DFT results

Compound & Space group & Method & Result \\
\hline
K2Zn3SnP4 & Cm & HSE06 & computed E$_{g}$^dir 0.83 eV; density ρ 3.69 g/cc; E$_{hull}$ (compound itself excluded from the hull) 1 meV/atom \\
Ba3Pb2Be4Ti4O17 & C2 & HSE06 & computed E$_{g}$^dir 3.71 eV; computed E$_{gap}$ with SO coupling 3.57 eV \\